DFT results

Within DFT-r2SCAN, a CoSi₂ contact to Si (100), with S segregation is found to have an interface energy of 1.08 J/m². an Al₀.₄₃₇₅Ga₀.₅₆₂₅As₀.₃₁₂₅P₀.₆₈₇₅/AlP heterostructure (substrate: GaP(001)) was studied in HSE06 + spin-orbit coupling, where its electron barrier from the first layer into the second equals -0.355 eV, its hole barrier from the first layer into the second equals 0.606 eV, its computed first layer's gap equals 1.954 eV and its computed second layer's gap equals 2.204 eV. the Mo (110)–LiAlO₂ (100) interface was studied in r2SCAN+rVV10, where its spacing equals 2.10 Å. Within r2SCAN+rVV10, a Ni (111)/GeS (100) stack (remark: this method failed a lab check: work of separation) is found to have a work of separation of 1.61 J/m². Within r2SCAN+rVV10, a CaTe (100)/tetragonal ZrO₂ (001) stack is found to have a work of separation of 0.63 J/m², a shortest distance across of 2.31 Å and an interface dipole of -0.30 eV. a ZrSeS/W₀.₇₅Mo₀.₂₅Te₂ heterobilayer was studied in r2SCAN+rVV10 with HSE06 band edges (remark: unreliable, as it has next to no gap), where its electron barrier from the lower sheet into the upper equals -1.132 eV. Within r2SCAN+rVV10 with HSE06 band edges, Cu₂HgSiTe₄ (001)/MoO₃ (100) is found to have a valence offset (film less substrate) of 2.76 eV and a conduction offset (film less substrate) of 0.25 eV. Within r2SCAN+rVV10, an YIr₂ (111)/Re (0001) stack is found to have a work of separation of 4.15 J/m², a shortest distance across of 2.62 Å and a contact potential of -1.27 eV.